First-principles data

HSE predicts that Hf on La's site next to Sr on La's site in hexagonal La2O3 in P-3m1 (charge +1, spin 1/2, about C1 symmetry, nucleus: La with 7 O at 2.34 to 2.77 Å, 2.67 Å from the atom with the most spin) (remark: a lower, rearranged state exists; the isotropic part lacks core polarization) has a smallest-magnitude principal value of the HFC tensor A(¹³⁹La) of -10.9 MHz, a lanthanum-139 principal hyperfine constant A_2 (second largest in magnitude) of -15.3 MHz and an eigenvalue of the ¹³⁹La hyperfine interaction tensor with the largest absolute value of -15.7 MHz.